| Crystal | System | Method | Remark | Result |
|---|---|---|---|---|
| freestanding ZrO$_{2}$ membrane with (112) faces and 3 cation layers, derived from the tetragonal P42/nmc polymorph | symmetry-restricted bare slab, Miller indices for a 3.6 × 3.6 × 5.2 Å cell | r2SCAN on r2SCAN+rVV10 geometries | not checked against measurements; keeps its phase only while its symmetry is held | surface energy per unit area (mean of both faces) 1.81 J/m²; total energy relative to the bulk m-phase (P21/c) 1474.4 meV per cation; absolute vacuum-level difference between the two surfaces 0.00 eV |
| isolated slab with 8 metal-atom layers built from bulk ferroelectric Pca21 Hf$_{0.5}$Zr$_{0.5}$O$_{2}$ in the (110) orientation | P ∥ c, alternating Hf/Zr planes, ε$_{biaxial}$ = +3%, clean | r2SCAN on r2SCAN+rVV10 geometries | not checked against measurements | surface energy per unit area (mean of both faces, relative to the equally strained crystal) 1.57 J/m²; excess energy over the strain-free bulk monoclinic polymorph (P21/c) 597.9 meV per cation; E$_{bulk}$(parent crystal, same strain) − E$_{bulk}$(monoclinic P21/c, unstrained) 118.9 meV per cation; absolute vacuum-level difference between the two surfaces 0.00 eV |
| unsupported ($\bar{1}$11) nanosheet comprising 5 cationic layers of m-HfO$_{2}$ (P21/c) | NH substituted for O on both faces, 2 per face per 44 Å² cell | r2SCAN+rVV10 | not checked against measurements | surface energy per unit area (mean of both faces, relative to the crystal and free NH3 and H2O at 0 K) 2.21 J/m²; energy above the monoclinic bulk (space group P21/c), with NH$_{3}$ and H$_{2}$O referenced to the free molecules at 0 K 602.3 meV per cation; reaction energy relative to the bare film per O replaced by NH, with NH$_{3}$ consumed and H$_{2}$O released (negative if favorable) 0.966 eV |